First-principles data

Within HSE06 on r2SCAN geometries, the tungsten recoil atom in WSe₂ (2H polytype, bonded to 6 Se, 150-atom cell at 0 K, at r2SCAN+rVV10's lattice, kicked along [-1 0.5 0.5 0.29], 24° from pointing at a bonded neighbour, on a line that passes 1.0 Å from the Se atom 2.3 Å ahead, one trajectory after a recoil of 35.7 eV) (remark: not checked against measurements) is found to have a total formation energy of the relaxed residual defects of 14.94 eV.